DFT results

- Ca4P6O19 in #2, Na_Ca, Wyckoff 2i, at 0.19 0.01 0.63 in direct coordinates: r2SCAN with HSE06 band edges (remark: further charges may be stable) unpaired electrons (charge 0) 1, unpaired electrons (charge -1) 0.00
- stannite ZnCu2GeS4, V_Zn: r2SCAN with HSE06 band edges (remark: further charges may be stable) unpaired electrons (charge -1) 1, unpaired electrons (charge -2) 0.00
- KS2O3 in #9, N_O, 4a (0.12, 0.06, 0.44): r2SCAN with HSE06 band edges unpaired electrons (charge +1) 0.00, unpaired electrons (charge 0) 1, unpaired electrons (charge -1) 0.00
- ordered In0.25Ga0.75N in #156, N_In: r2SCAN with HSE06 band edges unpaired electrons (charge +2) 0.00, unpaired electrons (charge +1) 1, unpaired electrons (charge 0) 0.00
- zircon-type HfSiO4, Hf_i: r2SCAN with HSE06 band edges unpaired electrons (charge -3) 1
- CuDy3GeSe7 in #173, Sb_Ge: r2SCAN with HSE06 band edges unpaired electrons (charge +1) 0.00, unpaired electrons (charge 0) 1, unpaired electrons (charge -1) 0.00
- orthorhombic MgGeN2 in #33, Fe_Mg: r2SCAN with HSE06 band edges unpaired electrons (charge +1) 5, unpaired electrons (charge 0) 4
- ABW-type AlRbSiO4, Mn_Al: r2SCAN with HSE06 band edges unpaired electrons (charge +2) 2, unpaired electrons (charge +1) 3, unpaired electrons (charge 0) 4, unpaired electrons (charge -1) 5